Computed values

| compound | space group | functional | result |
|---|---|---|---|
| ordered Ba0.5Ca0.5N2 | #5 | DFT (PBEsol) | density of electronic states g(E) within roughly 0.2 eV on either side of the Fermi level 0.432 states/eV per atom |
| Sc2RuAlO6 | R-3 | r2SCAN meta-GGA | ρ 4.910 g/cc; average nearest-neighbor distance ⟨d_NN⟩ 1.947 Å; unit-cell parameter a 5.254 Å; lattice constant c 13.32 Å; avg. NN distance at the Sc site (6 neighbors) 2.150 Å |